Calculated properties

transition-state theory on optB88-vdW//r2SCAN+rVV10 gives Mo(CO)6 adsorbed on a full inhibitor layer of bis(dimethylamino)dimethylsilane (bound by SiMe2(NMe2)2 + H* → SiC4H12N* + C2H7N; 2.1 per nm²) on OH-terminated amorphous SiO2 (4.1 OH nm⁻²) (in-plane cell area 1.45 nm², pressure of the gas 10 Pa) (remark: not checked against measurements; one patch of a glass that a learned potential made; the slab has a lower form; with estimated vibrations) a log10 of the fractional coverage of physisorbed or chemisorbed intact molecules in equilibrium with the gas at 250 °C, not counting reactions of -6.0.

r2SCAN+rVV10 predicts that an I atom (bonded to Hf, and to Cu of the surface; one of 2 alike) of intact adsorbed HfI4 on pristine Cu(111) (θ = 1.14 nm⁻²) has a d_I-Hf of 2.83 angstrom, an adsorbate–surface I–Cu bond length of 2.76 angstrom and a height relative to the topmost heavy atom of the surface before adsorption of 2.9 angstrom.

ωB97M-V//ωB97X-D3(BJ) gives gaseous Os(OH)4 (name: tetrahydroxoosmium) (remark: a ground state's spin is unsure) a S–T gap E_singlet − E_triplet (without ZPVE) of -0.02 eV and an electronic energy of the quintet relative to the triplet of 0.11 eV.

r2SCAN with HSE06 band edges predicts that a H interstitial defect (H(i)) in normal spinel magnesium aluminate (each chemical potential set to the energy per atom of the pure element) (remark: a lower state may be missing; not checked against measurements) has a formation energy (E_F = E_g/2) of 1.47 eV and an energetically most favorable charge state, Fermi level halfway between VBM and CBM of 1 e.

RPBE//rev-vdW-DF2 predicts that the reaction cyclo[CH(SiCl2)CHCHCHCH]* → cyclo[CH(SiCl)CHCHCHCH]* + Cl* on Si-terminated tetragonal MoSi2(112) (remark: the surface itself rearranges) has an E_a from the adsorbed reactant of 0.86 eV.

LAK on r2SCAN geometries predicts that an H atom (neighbours Ga at 1.82 Å (which has 4 O), In at 1.86 Å (5 O); nearest O at 2.20 and 2.41 Å) at interstitial H (charge -1; as H on metal; nearest metals Ga at 1.8 Å, In at 1.9 Å, Ga at 2.8 Å, In at 3.1 Å and In at 3.3 Å) in amorphous mixed oxide of indium, gallium and zinc in the atomic proportions 2:2:1 (remark: such values missed their lab check, which had only other elements; a learned potential made the glass; usually not the lowest form at this charge) has a NQCC C_Q for ²H of 0.044 MHz and a quadrupolar asymmetry of 0.50.

LC-ωPBE-D3(BJ)/SMD//B3LYP-D4 predicts that the wet-etch step in which HF in water breaks the Ge-Si bond of the SiGe cluster model GeH(OH)2-SiH3 (microsolvated by 3 extra waters, 1 mol/L etchant, associative route) (remark: this method missed its lab check) has a G_rel of the reactant complex (RC) at 25 °C, with the infinitely separated reactants set to zero of 17.7 kJ mol⁻¹, a free-energy difference at 25 °C (first intermediate, an adduct, minus separated reactants) of 61.2 kJ mol⁻¹, a Gibbs energy at 25 °C of the second transition state, where the germanium–silicon bond breaks, referenced to infinitely separated reactants of 169.0 kJ mol⁻¹, a ΔG(IM2) relative to isolated reactants (bond cleaved, new group on central atom, T = 25 °C) of 163.4 kJ mol⁻¹ and a ΔG(separated reactants → product complex) at 25 °C of -9.1 kJ mol⁻¹.

scalar-relativistic r2SCAN predicts that the O–Co pair (neutral atoms, isolated) (most stable electronic state found, E = 0 for the dissociated atoms) (remark: not checked against measurements; r2SCAN's free Co atom has a configuration that isn't the lowest in CCSD(T)) has an interatomic potential energy U(r) at r = 1.3 Å of -1.510 eV and an interatomic potential energy U(r) at r = 1.4 Å of -3.441 eV.

r2SCAN with semicore states predicts that an O atom (bonded to 1 In, 1 Ga and 1 Zn at 1.82 to 2.07 Å) (the higher in coupling of 2 such) in low-density amorphous InGaZnO4 (4.75 g/cm³) (no defects, quench #6) (remark: such values missed their lab check; a learned potential made the glass) has a ¹⁷O QCC (C_Q) of 5.48 MHz.

RPBE-D3//r2SCAN+rVV10 predicts that SiMe3Cl adsorbed on fluorinated β-Ga2O3(010), with 2.9 terminal F and 8.7 bridging F per nm² (non-dissociative adsorption, θ = 0.73 nm⁻²) (remark: not checked against measurements; the surface is metastable, as it has a lower form; at best metastable, as a reacted form is lower in r2SCAN+rVV10) has an E_ads (negative for stable adsorption) of -0.68 eV.

r2SCAN+rVV10//rev-vdW-DF2 predicts that ring-C6 adsorbed on Ir(111) (ring-C6: a ring of bare carbon atoms) (remark: the same calculation in rev-vdW-DF2 missed its lab check) has a formation energy with CH4(g) and H2(g) as reference states of 10.93 eV.

r2SCAN+rVV10 gives the reaction Si-CH3 + HF → Si-F + CH4 of one molecule with one Si-CH3 bond in OSG (SiCOH) with one methyl group per Si atom (modeled as Si22C22O33H66) (one representative site, d(Si–C) = 1.84 Å, attacked Si bound to 3 O + 1 C, leaving C to 3 H + 1 Si, ∠Si–C–X = 109°, 111°, 113°) (remark: not checked against measurements; the glass is a bond-switching model) an energy of the molecular precursor state relative to the gas-phase molecule plus the empty glass of -0.44 eV.

r2SCAN+rVV10 predicts that Pca2₁ ZrO2 with 6.25% Mg on cation sites, compensated by vacancies on 3.12% of O sites (fully relaxed, single Zr30Mg2O62 SQS) has a mean atomic charge of Mg from Bader analysis of 1.77 e, a mean atomic charge of Zr from Bader analysis of 2.68 e and a mean atomic charge of O from Bader analysis of -1.36 e.

HSE06 hybrid DFT gives an O vacancy (charge +1; the missing O was bonded to 2 Ga and 1 Zn; nearest metals Ga at 1.8 Å, Ga at 2.0 Å, Zn at 2.6 Å, Zn at 3.0 Å and Zn at 3.4 Å) in non-crystalline Ga-Zn oxide of metal composition Ga:Zn = 1:5 (remark: not checked against measurements; a learned potential made the glass) an energy above the average of the two neighbouring charge states (positive values indicate a form that is never stable) of 0.51 eV.

RPBE on rescaled r2SCAN geometries predicts that a free-standing wire, 1.08 nm across and running along [100], of cobalt monosilicide (P213, cubic) (Co19Si19 per period, 38 atoms in total) (remark: functionals differ widely on its moments) has a N(E_F) of 0.717 states/(eV atom).

r2SCAN+rVV10 gives the reaction C2H5O* + H2O → EtOH + OH* at a full inhibitor layer of ethanol (bound by EtOH + OH* → C2H5O* + H2O; 5.4 per nm²) on OH-terminated amorphous Al2O3 (7.2 OH nm⁻²) (cell footprint 1.11 nm²) (remark: one patch of a glass that a learned potential made; the reference surface relaxed to a lower form; the slab has a lower form) a d_O-Al (new bond, product state) of 1.78 angstrom.